Calculations on the removal of one surface atom as SiF4(g) on Si(100)-p(2×2) + 3.4 HF/nm², adsorbed on the bare buckled-dimer surface (simulation cell with a 1.18 nm² cross-section parallel to the surface) with HSE06//r2SCAN+rVV10 (remark: not checked against measurements; an upper bound) yield a ΔE_rem (minimum over sites found, any ligands supplied by the surface) of 4.97 eV.